Simulation summary

With PBEsol, we obtain for the zinc selenide ZnSe ((001) plane strained biaxially by +0.75%) a v_L (polycrystal) of 4.378 km s⁻¹, a polycrystalline shear wave velocity of 2.317 km s⁻¹ and a Debye characteristic temperature from elastic data of 273.4 K. Experimentally, unstrained ZnSe (F-43m) has a longitudinal speed of sound of 4.37 km/s and a transverse speed of sound of 2.46 km/s. Experimentally, unstrained ZnSe (cubic, F-43m) has a Debye temperature of 270 K (single crystal).